Relaxed structures from a DFT study of the O vacancy at the threading edge (a-type) dislocation in ZnO (P63mc)

They can include metastable forms and reference structures, such as a clean host or a free molecule. Learned potentials proposed many of the starting structures, and made any amorphous part.

The defect in the perfect supercell (O335Zn336, charge +1, net moment 1 μB), relaxed in r2SCAN:
671
Lattice="17.7938 -19.6126 0 21.0291 19.6126 0 0 0 10.4225" pbc="T T T"
Zn 22.659 -14.944 0.007
Zn 14.553 -12.131 0.007
Zn 17.794 -12.121 0.025
Zn 21.035 -12.13 0.007
Zn 16.176 -9.328 -0.001
Zn 1.624 -0.945 0.007
Zn 4.863 -0.94 -0.001
Zn 37.198 -0.945 0.007
Zn 3.253 1.857 0.026
Zn 6.481 1.862 -0.001
Zn 35.57 1.857 0.025
Zn 33.957 4.669 0.007
Zn 17.794 -17.82 0.051
Zn 16.113 -14.907 0.05
Zn 19.476 -14.906 0.051
O 17.794 -17.731 1.99
O 16.189 -14.951 1.99
O 19.399 -14.951 1.99
O 22.635 -14.947 1.982
O 14.567 -12.15 1.983
O 21.02 -12.15 1.982
O 11.329 -12.145 1.973
O 17.794 -12.146 1.997
O 24.258 -12.145 1.972
O 9.708 -9.341 1.966
O 12.944 -9.344 1.971
O 16.177 -9.343 1.976
O 19.411 -9.343 1.976
O 22.643 -9.344 1.97
O 25.879 -9.342 1.964
O 8.089 -6.538 1.964
O 11.325 -6.54 1.965
O 14.559 -6.54 1.966
O 17.794 -6.54 1.967
O 21.029 -6.54 1.965
O 24.263 -6.54 1.962
O 27.499 -6.539 1.961
O 30.735 -6.538 1.961
O 6.47 -3.735 1.967
O 9.705 -3.737 1.964
O 12.941 -3.736 1.962
O 16.176 -3.737 1.961
O 19.412 -3.737 1.961
O 22.647 -3.736 1.96
O 25.882 -3.737 1.96
O 29.118 -3.736 1.962
O 32.354 -3.735 1.965
O 1.615 -0.922 1.983
O 4.851 -0.932 1.977
O 8.087 -0.934 1.968
O 11.322 -0.934 1.962
O 14.558 -0.934 1.959
O 17.794 -0.934 1.958
O 21.029 -0.934 1.957
O 24.265 -0.934 1.958
O 27.5 -0.934 1.961
O 30.736 -0.933 1.967
O 33.973 -0.932 1.976
O 37.209 -0.923 1.982
O 3.232 1.869 1.998
O 6.467 1.869 1.976
O 9.704 1.868 1.966
O 12.94 1.868 1.96
O 16.176 1.869 1.957
O 19.412 1.869 1.956
O 22.647 1.869 1.956
O 25.883 1.869 1.959
O 29.119 1.869 1.965
O 32.355 1.869 1.976
O 35.591 1.87 1.997
O 8.082 4.669 1.97
O 11.32 4.67 1.962
O 14.557 4.67 1.957
O 17.794 4.671 1.956
O 21.03 4.671 1.956
O 24.266 4.671 1.958
O 27.503 4.67 1.962
O 30.741 4.669 1.97
O 33.982 4.666 1.982
O 9.702 7.47 1.964
O 12.939 7.472 1.959
O 16.176 7.473 1.957
O 19.412 7.473 1.956
O 22.648 7.473 1.957
O 25.884 7.472 1.96
O 29.12 7.471 1.965
O 11.322 10.272 1.96
O 14.558 10.274 1.959
O 17.794 10.275 1.958
O 21.029 10.276 1.959
O 24.265 10.275 1.96
O 27.501 10.274 1.962
O 16.177 13.078 1.962
O 19.412 13.079 1.963
O 22.647 13.079 1.964
O 25.882 13.077 1.964
O 17.796 15.882 1.97
O 21.029 15.884 1.972
O 24.262 15.882 1.97
Zn 14.547 -15.883 2.633
Zn 21.04 -15.883 2.634
Zn 12.936 -13.073 2.61
Zn 16.176 -13.063 2.633
Zn 19.412 -13.062 2.634
Zn 22.651 -13.073 2.61
Zn 11.321 -10.272 2.597
Zn 14.557 -10.269 2.605
Zn 17.794 -10.26 2.612
Zn 21.031 -10.269 2.605
Zn 24.267 -10.272 2.596
Zn 27.501 -10.273 2.59
Zn 9.705 -7.472 2.592
Zn 12.941 -7.47 2.594
Zn 16.175 -7.465 2.597
Zn 19.413 -7.465 2.597
Zn 22.648 -7.469 2.593
Zn 25.883 -7.471 2.589
Zn 29.117 -7.472 2.587
Zn 4.854 -4.672 2.594
Zn 8.09 -4.672 2.592
Zn 11.325 -4.67 2.59
Zn 14.559 -4.667 2.59
Zn 17.794 -4.665 2.59
Zn 21.03 -4.666 2.589
Zn 24.264 -4.669 2.587
Zn 27.498 -4.67 2.588
Zn 30.733 -4.672 2.589
Zn 3.238 -1.872 2.605
Zn 6.475 -1.872 2.598
Zn 9.709 -1.869 2.592
Zn 12.943 -1.867 2.588
Zn 16.177 -1.865 2.586
Zn 19.412 -1.865 2.585
Zn 22.646 -1.866 2.585
Zn 25.88 -1.868 2.586
Zn 29.114 -1.87 2.59
Zn 32.347 -1.872 2.597
Zn 35.584 -1.872 2.605
Zn 1.628 0.927 2.634
Zn 4.864 0.927 2.612
Zn 8.094 0.932 2.597
Zn 11.327 0.934 2.589
Zn 14.56 0.935 2.585
Zn 17.795 0.936 2.583
Zn 21.029 0.936 2.583
Zn 24.263 0.935 2.585
Zn 27.496 0.933 2.589
Zn 30.728 0.932 2.597
Zn 33.958 0.927 2.612
Zn 37.194 0.927 2.634
Zn 6.476 3.735 2.605
Zn 9.709 3.736 2.593
Zn 12.943 3.737 2.586
Zn 16.177 3.737 2.583
Zn 19.412 3.737 2.583
Zn 22.646 3.737 2.583
Zn 25.88 3.736 2.586
Zn 29.114 3.736 2.593
Zn 32.347 3.735 2.605
Zn 8.091 6.539 2.596
Zn 11.325 6.538 2.588
Zn 14.56 6.538 2.585
Zn 17.794 6.538 2.583
Zn 21.029 6.538 2.583
Zn 24.263 6.538 2.585
Zn 27.497 6.538 2.589
Zn 30.731 6.538 2.597
Zn 12.942 9.339 2.586
Zn 16.177 9.339 2.585
Zn 19.411 9.339 2.585
Zn 22.646 9.339 2.586
Zn 25.881 9.339 2.588
Zn 29.115 9.34 2.591
Zn 14.559 12.14 2.587
Zn 17.794 12.139 2.588
Zn 21.029 12.139 2.59
Zn 24.264 12.139 2.59
Zn 27.499 12.14 2.59
Zn 16.175 14.94 2.593
Zn 19.411 14.939 2.596
Zn 22.647 14.939 2.597
Zn 21.029 17.739 2.61
Zn 17.794 -15.877 2.658
O 14.564 -15.876 4.607
O 17.794 -15.877 4.631
O 21.023 -15.876 4.607
O 12.945 -13.078 4.587
O 16.178 -13.081 4.607
O 19.41 -13.081 4.607
O 22.643 -13.078 4.587
O 11.326 -10.275 4.575
O 14.561 -10.277 4.583
O 17.794 -10.275 4.588
O 21.026 -10.277 4.582
O 24.261 -10.276 4.574
O 27.497 -10.275 4.568
O 9.708 -7.473 4.57
O 12.943 -7.473 4.572
O 16.177 -7.472 4.575
O 19.411 -7.472 4.574
O 22.645 -7.473 4.571
O 25.88 -7.473 4.568
O 29.116 -7.472 4.566
O 4.853 -4.668 4.572
O 8.089 -4.67 4.57
O 11.325 -4.671 4.569
O 14.559 -4.67 4.568
O 17.794 -4.669 4.568
O 21.029 -4.67 4.567
O 24.263 -4.671 4.566
O 27.498 -4.671 4.566
O 30.734 -4.67 4.568
O 3.234 -1.864 4.583
O 6.471 -1.868 4.576
O 9.707 -1.869 4.57
O 12.942 -1.868 4.566
O 16.177 -1.867 4.564
O 19.411 -1.867 4.564
O 22.646 -1.868 4.563
O 25.881 -1.868 4.565
O 29.116 -1.868 4.568
O 32.352 -1.868 4.575
O 35.589 -1.864 4.583
O 1.614 0.938 4.607
O 4.852 0.934 4.589
O 8.088 0.933 4.575
O 11.323 0.934 4.568
O 14.559 0.935 4.564
O 17.794 0.935 4.562
O 21.029 0.935 4.562
O 24.264 0.934 4.563
O 27.5 0.934 4.567
O 30.735 0.933 4.575
O 33.971 0.934 4.588
O 37.209 0.938 4.607
O 6.467 3.735 4.583
O 9.704 3.735 4.571
O 12.94 3.736 4.565
O 16.176 3.737 4.562
O 19.412 3.737 4.561
O 22.647 3.737 4.562
O 25.883 3.736 4.565
O 29.119 3.735 4.571
O 32.356 3.735 4.583
O 8.085 6.536 4.574
O 11.321 6.537 4.567
O 14.558 6.538 4.563
O 17.794 6.539 4.562
O 21.03 6.539 4.562
O 24.265 6.539 4.564
O 27.502 6.538 4.568
O 30.738 6.536 4.575
O 12.94 9.339 4.565
O 16.176 9.341 4.563
O 19.412 9.341 4.564
O 22.647 9.341 4.564
O 25.883 9.34 4.566
O 29.119 9.339 4.57
O 14.558 12.142 4.566
O 17.794 12.143 4.567
O 21.029 12.144 4.568
O 24.265 12.143 4.568
O 27.501 12.142 4.569
O 16.176 14.945 4.571
O 19.412 14.946 4.574
O 22.647 14.946 4.575
O 21.029 17.749 4.587
Zn 17.794 -17.759 5.236
Zn 16.164 -14.937 5.235
Zn 19.424 -14.936 5.236
Zn 22.659 -14.94 5.219
Zn 11.317 -12.138 5.206
Zn 14.55 -12.133 5.219
Zn 17.794 -12.128 5.224
Zn 21.038 -12.133 5.219
Zn 24.27 -12.138 5.205
Zn 9.704 -9.338 5.199
Zn 12.938 -9.335 5.204
Zn 16.174 -9.33 5.209
Zn 19.414 -9.33 5.209
Zn 22.65 -9.335 5.202
Zn 25.884 -9.338 5.197
Zn 8.089 -6.539 5.197
Zn 11.323 -6.536 5.197
Zn 14.558 -6.533 5.199
Zn 17.794 -6.531 5.2
Zn 21.031 -6.532 5.198
Zn 24.265 -6.535 5.195
Zn 27.499 -6.538 5.193
Zn 30.733 -6.54 5.193
Zn 6.474 -3.74 5.2
Zn 9.709 -3.737 5.197
Zn 12.942 -3.734 5.195
Zn 16.177 -3.732 5.194
Zn 19.412 -3.731 5.193
Zn 22.647 -3.733 5.192
Zn 25.88 -3.735 5.192
Zn 29.114 -3.738 5.194
Zn 32.348 -3.74 5.198
Zn 1.62 -0.947 5.219
Zn 4.86 -0.941 5.21
Zn 8.094 -0.937 5.201
Zn 11.327 -0.934 5.195
Zn 14.56 -0.932 5.192
Zn 17.795 -0.931 5.19
Zn 21.029 -0.931 5.19
Zn 24.263 -0.933 5.191
Zn 27.496 -0.935 5.194
Zn 30.729 -0.937 5.199
Zn 33.963 -0.941 5.209
Zn 37.202 -0.947 5.219
Zn 3.247 1.861 5.224
Zn 6.48 1.865 5.209
Zn 9.712 1.867 5.198
Zn 12.944 1.869 5.192
Zn 16.178 1.87 5.189
Zn 19.412 1.87 5.189
Zn 22.646 1.869 5.189
Zn 25.879 1.868 5.192
Zn 29.111 1.867 5.198
Zn 32.343 1.865 5.209
Zn 35.576 1.861 5.224
Zn 8.095 4.67 5.202
Zn 11.327 4.67 5.194
Zn 14.56 4.67 5.19
Zn 17.794 4.671 5.189
Zn 21.029 4.671 5.189
Zn 24.263 4.67 5.19
Zn 27.496 4.67 5.195
Zn 30.728 4.67 5.203
Zn 33.958 4.673 5.219
Zn 9.709 7.472 5.197
Zn 12.942 7.472 5.192
Zn 16.177 7.472 5.19
Zn 19.411 7.472 5.189
Zn 22.646 7.471 5.19
Zn 25.88 7.471 5.193
Zn 29.114 7.472 5.198
Zn 11.324 10.273 5.193
Zn 14.558 10.272 5.191
Zn 17.794 10.272 5.191
Zn 21.029 10.272 5.192
Zn 24.264 10.272 5.193
Zn 27.499 10.273 5.195
Zn 16.175 13.072 5.195
Zn 19.411 13.072 5.196
Zn 22.647 13.072 5.197
Zn 25.883 13.072 5.197
Zn 17.791 15.871 5.202
Zn 21.029 15.869 5.206
Zn 24.267 15.871 5.203
O 17.794 -17.736 7.239
O 16.184 -14.948 7.238
O 19.404 -14.948 7.239
O 22.643 -14.944 7.199
O 11.326 -12.143 7.185
O 14.561 -12.145 7.199
O 17.794 -12.141 7.203
O 21.027 -12.145 7.199
O 24.262 -12.143 7.184
O 9.707 -9.341 7.177
O 12.942 -9.341 7.182
O 16.176 -9.34 7.188
O 19.412 -9.34 7.187
O 22.646 -9.341 7.181
O 25.881 -9.341 7.175
O 8.088 -6.538 7.175
O 11.324 -6.539 7.176
O 14.558 -6.538 7.177
O 17.794 -6.538 7.178
O 21.029 -6.538 7.176
O 24.264 -6.539 7.173
O 27.499 -6.539 7.172
O 30.735 -6.538 7.172
O 6.47 -3.736 7.178
O 9.706 -3.736 7.175
O 12.941 -3.736 7.173
O 16.176 -3.736 7.172
O 19.412 -3.736 7.172
O 22.647 -3.736 7.171
O 25.882 -3.736 7.171
O 29.117 -3.736 7.173
O 32.353 -3.736 7.177
O 1.616 -0.931 7.199
O 4.852 -0.934 7.188
O 8.088 -0.934 7.179
O 11.323 -0.934 7.173
O 14.558 -0.934 7.17
O 17.794 -0.933 7.169
O 21.029 -0.934 7.168
O 24.265 -0.934 7.169
O 27.5 -0.934 7.172
O 30.735 -0.934 7.178
O 33.971 -0.934 7.187
O 37.207 -0.931 7.199
O 3.236 1.867 7.204
O 6.47 1.868 7.188
O 9.705 1.868 7.177
O 12.941 1.869 7.171
O 16.176 1.869 7.168
O 19.412 1.869 7.167
O 22.647 1.869 7.168
O 25.883 1.869 7.17
O 29.118 1.868 7.176
O 32.353 1.868 7.187
O 35.587 1.867 7.203
O 8.086 4.67 7.181
O 11.322 4.67 7.173
O 14.558 4.67 7.169
O 17.794 4.671 7.167
O 21.03 4.671 7.167
O 24.265 4.671 7.169
O 27.501 4.67 7.173
O 30.737 4.67 7.182
O 33.974 4.669 7.199
O 9.704 7.471 7.175
O 12.94 7.472 7.17
O 16.176 7.472 7.168
O 19.412 7.473 7.168
O 22.647 7.473 7.169
O 25.883 7.472 7.171
O 29.119 7.471 7.176
O 11.322 10.273 7.172
O 14.559 10.274 7.17
O 17.794 10.275 7.17
O 21.029 10.275 7.171
O 24.265 10.274 7.172
O 27.5 10.273 7.173
O 16.177 13.076 7.173
O 19.412 13.077 7.175
O 22.647 13.077 7.176
O 25.882 13.076 7.175
O 17.795 15.878 7.181
O 21.029 15.88 7.184
O 24.264 15.878 7.182
Zn 14.539 -15.886 7.826
Zn 17.794 -15.877 7.751
Zn 21.049 -15.886 7.826
Zn 12.932 -13.071 7.82
Zn 16.174 -13.054 7.826
Zn 19.414 -13.053 7.826
Zn 22.655 -13.07 7.819
Zn 11.319 -10.27 7.809
Zn 14.555 -10.264 7.814
Zn 17.794 -10.258 7.819
Zn 21.033 -10.264 7.813
Zn 24.268 -10.27 7.807
Zn 27.502 -10.272 7.801
Zn 9.705 -7.471 7.803
Zn 12.94 -7.468 7.805
Zn 16.176 -7.463 7.808
Zn 19.413 -7.463 7.807
Zn 22.649 -7.467 7.804
Zn 25.883 -7.47 7.801
Zn 29.117 -7.472 7.799
Zn 4.855 -4.674 7.805
Zn 8.09 -4.672 7.803
Zn 11.325 -4.669 7.802
Zn 14.559 -4.666 7.801
Zn 17.794 -4.664 7.801
Zn 21.03 -4.665 7.8
Zn 24.264 -4.668 7.799
Zn 27.498 -4.67 7.799
Zn 30.732 -4.673 7.801
Zn 3.242 -1.876 7.814
Zn 6.477 -1.873 7.808
Zn 9.71 -1.869 7.803
Zn 12.943 -1.867 7.799
Zn 16.177 -1.865 7.797
Zn 19.412 -1.865 7.797
Zn 22.646 -1.866 7.796
Zn 25.88 -1.868 7.798
Zn 29.113 -1.87 7.801
Zn 32.345 -1.873 7.807
Zn 35.581 -1.876 7.813
Zn 1.635 0.921 7.826
Zn 4.867 0.926 7.819
Zn 8.096 0.931 7.808
Zn 11.328 0.934 7.801
Zn 14.561 0.935 7.797
Zn 17.795 0.936 7.795
Zn 21.029 0.936 7.795
Zn 24.263 0.935 7.796
Zn 27.495 0.933 7.8
Zn 30.726 0.931 7.807
Zn 33.956 0.926 7.818
Zn 37.187 0.921 7.826
Zn 6.481 3.734 7.813
Zn 9.711 3.736 7.804
Zn 12.944 3.737 7.798
Zn 16.177 3.737 7.795
Zn 19.412 3.737 7.794
Zn 22.646 3.736 7.795
Zn 25.879 3.736 7.798
Zn 29.111 3.735 7.804
Zn 32.342 3.734 7.813
Zn 8.094 6.539 7.807
Zn 11.326 6.538 7.8
Zn 14.56 6.538 7.796
Zn 17.794 6.538 7.795
Zn 21.029 6.538 7.795
Zn 24.263 6.538 7.797
Zn 27.496 6.538 7.801
Zn 30.729 6.539 7.808
Zn 12.942 9.339 7.798
Zn 16.177 9.338 7.797
Zn 19.411 9.338 7.797
Zn 22.646 9.338 7.798
Zn 25.881 9.339 7.799
Zn 29.115 9.34 7.803
Zn 14.558 12.139 7.799
Zn 17.793 12.138 7.8
Zn 21.029 12.138 7.801
Zn 24.264 12.139 7.801
Zn 27.499 12.14 7.802
Zn 16.173 14.938 7.804
Zn 19.41 14.937 7.807
Zn 22.648 14.937 7.808
Zn 21.029 17.734 7.82
O 14.585 -15.882 9.81
O 21.002 -15.883 9.81
O 12.954 -13.083 9.8
O 16.194 -13.096 9.81
O 19.393 -13.096 9.81
O 22.633 -13.083 9.799
O 11.33 -10.278 9.787
O 14.567 -10.281 9.794
O 17.794 -10.279 9.798
O 21.021 -10.281 9.793
O 24.258 -10.278 9.786
O 27.495 -10.276 9.78
O 9.709 -7.474 9.782
O 12.944 -7.475 9.784
O 16.178 -7.472 9.786
O 19.41 -7.472 9.786
O 22.643 -7.475 9.782
O 25.879 -7.475 9.779
O 29.115 -7.473 9.777
O 4.852 -4.666 9.784
O 8.09 -4.671 9.782
O 11.325 -4.672 9.78
O 14.56 -4.67 9.78
O 17.794 -4.669 9.779
O 21.028 -4.67 9.778
O 24.263 -4.672 9.777
O 27.498 -4.671 9.777
O 30.734 -4.67 9.779
O 3.234 -1.858 9.794
O 6.471 -1.868 9.787
O 9.707 -1.869 9.781
O 12.942 -1.868 9.778
O 16.177 -1.867 9.776
O 19.412 -1.867 9.775
O 22.646 -1.868 9.775
O 25.881 -1.869 9.776
O 29.116 -1.869 9.78
O 32.352 -1.867 9.786
O 35.589 -1.858 9.793
O 4.849 0.936 9.798
O 8.088 0.933 9.786
O 11.323 0.934 9.779
O 14.558 0.935 9.775
O 17.794 0.935 9.773
O 21.029 0.935 9.773
O 24.265 0.934 9.774
O 27.5 0.934 9.778
O 30.735 0.933 9.786
O 33.974 0.936 9.798
O 1.609 0.959 9.81
O 37.214 0.959 9.81
O 6.461 3.732 9.793
O 9.701 3.735 9.782
O 12.939 3.736 9.776
O 16.175 3.737 9.773
O 19.412 3.737 9.772
O 22.648 3.737 9.773
O 25.884 3.736 9.776
O 29.122 3.735 9.783
O 32.362 3.732 9.793
O 8.081 6.534 9.786
O 11.32 6.537 9.778
O 14.557 6.539 9.774
O 17.794 6.54 9.773
O 21.03 6.54 9.773
O 24.266 6.539 9.775
O 27.503 6.538 9.779
O 30.742 6.535 9.787
O 12.939 9.34 9.776
O 16.176 9.341 9.775
O 19.412 9.342 9.775
O 22.648 9.342 9.776
O 25.884 9.341 9.778
O 29.121 9.338 9.781
O 14.558 12.143 9.777
O 17.794 12.145 9.778
O 21.03 12.146 9.779
O 24.265 12.145 9.78
O 27.501 12.142 9.78
O 16.177 14.947 9.783
O 19.412 14.951 9.786
O 22.646 14.951 9.786
O 21.029 17.76 9.799
Zn 11.322 -12.141 10.417
Zn 24.266 -12.141 10.417
Zn 9.706 -9.34 10.41
Zn 12.941 -9.337 10.415
Zn 19.412 -9.328 10.421
Zn 22.647 -9.336 10.414
Zn 25.881 -9.34 10.408
Zn 8.09 -6.54 10.408
Zn 11.325 -6.537 10.409
Zn 14.558 -6.532 10.411
Zn 17.794 -6.53 10.412
Zn 21.03 -6.532 10.41
Zn 24.264 -6.536 10.407
Zn 27.498 -6.539 10.405
Zn 30.733 -6.54 10.405
Zn 6.475 -3.74 10.411
Zn 9.709 -3.738 10.408
Zn 12.942 -3.734 10.406
Zn 16.177 -3.731 10.406
Zn 19.412 -3.731 10.405
Zn 22.647 -3.733 10.404
Zn 25.88 -3.736 10.404
Zn 29.113 -3.738 10.406
Zn 32.348 -3.74 10.41
Zn 8.095 -0.937 10.413
Zn 11.327 -0.934 10.407
Zn 14.56 -0.932 10.403
Zn 17.795 -0.931 10.402
Zn 21.029 -0.931 10.401
Zn 24.263 -0.933 10.402
Zn 27.495 -0.935 10.405
Zn 30.728 -0.938 10.411
Zn 33.96 -0.941 10.421
Zn 9.711 1.867 10.41
Zn 12.944 1.869 10.404
Zn 16.178 1.87 10.401
Zn 19.412 1.87 10.4
Zn 22.646 1.87 10.401
Zn 25.879 1.868 10.403
Zn 29.111 1.866 10.41
Zn 32.342 1.862 10.421
Zn 8.092 4.668 10.414
Zn 11.325 4.67 10.406
Zn 14.56 4.671 10.402
Zn 17.794 4.671 10.4
Zn 21.029 4.671 10.4
Zn 24.263 4.67 10.402
Zn 27.498 4.67 10.406
Zn 30.731 4.668 10.414
Zn 9.706 7.471 10.408
Zn 12.941 7.471 10.403
Zn 16.176 7.472 10.401
Zn 19.412 7.472 10.401
Zn 22.646 7.472 10.401
Zn 25.881 7.471 10.404
Zn 29.117 7.471 10.409
Zn 11.323 10.272 10.404
Zn 14.558 10.273 10.403
Zn 17.794 10.273 10.403
Zn 21.029 10.273 10.403
Zn 24.265 10.273 10.404
Zn 27.5 10.273 10.406
Zn 16.175 13.073 10.406
Zn 19.411 13.074 10.408
Zn 22.647 13.074 10.408
Zn 25.883 13.074 10.408
Zn 17.791 15.874 10.414
Zn 21.029 15.875 10.417
Zn 24.267 15.874 10.415
